Calculated properties

[PBEsol] Pb4CdTe5 (I4/mmm, No. 139), under biaxial strain of +2% in the (001) plane: calculated smallest direct gap = 0.874 eV
[PBEsol] Sr2Bi2O7 (C2/m), on the lattice of Sr2V2O7: calculated smallest direct gap = 0.717 eV
[EV93] Ga2Al3BAs6 (Cm, No. 8), under biaxial strain of +2.4% in the (010) plane: calculated smallest direct gap = 0.668 eV
[PBEsol] Li3SbO4 (I4/mmm, No. 139): calculated smallest direct gap = 2.310 eV